When substitutional N on the O site (N_O) (next to 1 Mo) in natrochalcite-type NaH3Co2Mo2O10 (1 in 20) is calculated with HSE06, the lattice constant a is 9.360 Å, the lattice constant b is 6.403 Å, the lattice constant c is 7.661 Å, the mean distance from the doped site to its nearest neighbour is 1.797 Å and the change in volume per atom is 0.156 %.